Crystal  Case  Theory  Remark  Formation energy of the added O (relative to O2 at 0 K, uncorrected) [eV]
short-circuited Ru(0001)/Pca2_1-Hf0.5Zr0.5O2(111)/Ru(0001) heterostructure  6 cation planes thick, ordered alloy, hcp Ru strained to fit the film, abrupt single-domain model, polarization counted from cubic fluorite, polarized from bottom to top, with one added O atom in the bottom electrode, one per 45 Å², neutral cell  PBEsol with a finer k-mesh on r²SCAN+rVV10 geometries  not checked against measurements  0.44